DFT results

| Formula | System | Theory | Remark | Static relative permittivity εr (lowest principal value) | Intermediate principal static relative permittivity | Highest principal value of the static permittivity tensor |
|---|---|---|---|---|---|---|
| perovskite SrTiO3 with 3 Ba for Sr in 8 formula units | one quasi-random cell, stress-free, space group Cm, pseudocubic axes a ≤ b ≤ c, single domain at 0 K and fixed strain | PBEsol | the same calculation in r2SCAN+rVV10 missed its lab check; functionals disagree over twofold along one direction; the cell is polar, so this may be a frozen ferroelectric's response; omits the quantum motion that keeps real SrTiO3 non-polar | 78.2 | 164 | 181 |
| Zr-doped SrTiO₃ perovskite (7 Zr replacing Ti per 8 f.u.) | one quasi-random atomic arrangement, lattice vectors frozen at their stress-free values, symmetry P1̄, pseudo-cubic axes a, b, c from shortest to longest, one domain at 0 K | r2SCAN+rVV10 with PBEsol's Born charges and ε∞ | this method missed its lab check; omits the quantum motion that keeps real SrTiO3 non-polar | 55.6 | 58.2 | 76.3 |
| rutile TiO₂ supercell (8 formula units) with 6 Hf substituting for Ti | one quasirandom supercell at zero stress, space group Cm, ideal rutile setting a ≤ b, single-domain response at constant strain and 0 K | LDA | the same calculation in r2SCAN+rVV10 missed its lab check; the cell is polar, so this may be a frozen ferroelectric's response; undoped rutile TiO2 comes out much too soft | 37.5 | 39.7 | 41.2 |
| perovskite KNbO3 | (001) film at 0% biaxial strain, space group R3m, pseudocubic axes a ≤ b, single domain at 0 K and fixed strain | r2SCAN+rVV10 with PBEsol's Born charges and ε∞ | this method missed its lab check; the cell is polar, so this may be a frozen ferroelectric's response | 28.0 | 48.9 | 49.8 |